Calculated properties

Calculations on the initial uptake of Mo(C6H6)2 with no inhibitor on bare C54-TiSi2(001) versus amorphous SiO2 with 4.1 OH per nm² (precursor at 10 Pa) with transition-state theory on rev-vdW-DF2//r2SCAN+rVV10 (no better than guessing on published processes) (remark: this method missed its lab check on sticking probabilities; first steps on ideal surfaces, not a film's selectivity; one patch of a glass that a learned potential made; the limits are for a further step that takes 1 s or no time; the slab has a lower form; this approach missed its lab check on selectivity; uptake on SiO2 may be too low; uptake on TiSi2(001) may be too low) yield a lower bound of log10 of the TiSi2(001)-to-SiO2 uptake-rate ratio at 150 °C of -6.5, a lower bound of log10 of the TiSi2(001)-to-SiO2 uptake-rate ratio at 250 °C of -5.0, a lower bound of log10 of the TiSi2(001)-to-SiO2 uptake-rate ratio at 350 °C of -4.0, a log10 of the TiSi2(001)/SiO2 uptake rate ratio, upper limit, at 150 °C of -3.0, a log10 of the TiSi2(001)/SiO2 uptake rate ratio, upper limit, at 250 °C of 0.4 and a log10 of the TiSi2(001)/SiO2 uptake rate ratio, upper limit, at 350 °C of 2.7.